Calculated properties

| formula | case | theory | remark | result |
|---|---|---|---|---|
| Hf adatom on free-standing O-doped 1H-MoTe₂ monolayer (one upper-face Te replaced by O) | where it lands from below | r2SCAN+rVV10 | this method missed its lab check; the atom pulls one of the sheet's from its place | out-of-plane position relative to the sheet centre plane -3.57 Å |
| one H atom on defective freestanding ML 1H-WSe₂ (single Se vacancy in the top plane) | where it lands from above | r2SCAN+rVV10 | - | height h relative to the sheet's mid-plane (positive above) 0.97 Å; atoms-in-molecules (Bader) charge of the hydrogen atom -0.41 e; local moment of H in the PAW sphere 0.00 μB; distance d(H–W) from the guest H to the sheet's closest W 1.91 Å; displacement of the most displaced sheet atom 0.16 Å; net magnetic moment 1 μB |
| single Sr atom on suspended single-layer 1T-PtSe₂ with one V_Se in the top face | where it lands from below | r2SCAN+rVV10 | this method missed its lab check | out-of-plane position relative to the sheet centre plane -2.97 Å |
| single Nb atom on suspended single-layer 1T-SnS₂ with one V_S in the top face | at the transition state for passing through | r2SCAN+rVV10 | - | out-of-plane position relative to the sheet centre plane 1.60 Å; electrons lost by Nb according to Bader charge analysis 1.22 e; atomic moment of niobium by Hirshfeld analysis 0.92 μB; total spin magnetic moment 1 μB; d_min(Nb–S) 2.37 Å; d_min(Nb–Sn) 2.65 Å |
| single Pb atom on suspended single-layer 1T-HfSe₂ with one V_Se in the top face | where it lands from below | r2SCAN+rVV10 | this method missed its lab check | out-of-plane position relative to the sheet centre plane -3.22 Å |
| one Cl atom on free-standing monolayer 1H-MoS2 with O in place of one S of the upper face | at the transition state for passing through | r2SCAN+rVV10 | bonds of the sheet break open; new bonds form within the sheet | height h relative to the sheet's mid-plane (positive above) -0.17 Å; atoms-in-molecules (Bader) charge of the chlorine atom -0.51 e; local moment of Cl in the PAW sphere 0.01 μB; distance d(Cl–Mo) from the guest Cl to the sheet's closest Mo 2.25 Å; displacement of the most displaced sheet atom 1.46 Å; deformation energy E_def of the sheet 8.03 eV |
| one Ca atom on free-standing monolayer 1T-HfSe2 with one Se vacancy in the upper face | where it lands from above | r2SCAN+rVV10 | this method missed its lab check | out-of-plane position relative to the sheet centre plane 2.65 Å |
| single Zn atom on suspended single-layer 1T-PtS₂ with one V_S in the top face | where it lands from below | r2SCAN+rVV10 | this method missed its lab check | out-of-plane position relative to the sheet centre plane -2.05 Å |
| single He atom on free-standing monolayer 1H-MoS₂ with O substituting one S in the top layer | in its physisorption well on the upper side | r2SCAN+rVV10 | - | height h relative to the sheet's mid-plane (positive above) 4.08 Å; lateral distance d_lat to the centre of the defect 0.43 Å; atoms-in-molecules (Bader) charge of the helium atom 0.00 e; distance d(He–O) from the guest He to the sheet's closest O 3.02 Å; distance d(He–S) from the guest He to the sheet's closest S 3.66 Å; displacement of the most displaced sheet atom 0.00 Å |
| one Cd atom on free-standing monolayer 1H-TaS2 with O in place of one S of the upper face | where it lands from below | rev-vdW-DF2 | the same calculation in r2SCAN+rVV10 missed its lab check | out-of-plane position relative to the sheet centre plane -3.56 Å |
| one Sc atom on suspended single-layer h-BN with a 21.8° tilt GB made of 5-7 rings, N-N bonded | where it lands from above | r2SCAN+rVV10 | this method missed its lab check | out-of-plane position relative to the sheet centre plane 2.11 Å |
| single F atom on free-standing 1L h-BN with a 21.8° 5–7 tilt grain boundary and N–N bonds | the relaxed defect's two sides differ, and one is called the upper, at the transition state for passing through | r2SCAN+rVV10 | bonds of the sheet break open | height h relative to the sheet's mid-plane (positive above) -0.16 Å; atoms-in-molecules (Bader) charge of the fluorine atom -0.84 e; local moment of F in the PAW sphere 0.06 μB; distance d(F–B) from the guest F to the sheet's closest B 1.30 Å; displacement of the most displaced sheet atom 1.76 Å; deformation energy E_def of the sheet 6.61 eV |